First-principles data

LDA gives trigonal Se [P3121] (+1% uniaxial strain along [11-20]) (remark: doubtful: it relaxed to a cell whose proportions differ from the given one's by over 8%) a strain energy per atom of 0.120 meV atom⁻¹ and a σ (uniaxial, tension positive) of 0.338 GPa.
PET-OMAD-S (machine-learned potential) gives ordered Hf0.25Zr0.75 [P6_3/mmc, no. 194] (ε_biax = +1.6% in the (0001) plane, all other strains zero) a strain energy per atom of 6.947 meV atom⁻¹ and an average in-plane normal stress (+ tensile, − compressive) of 3.062 GPa.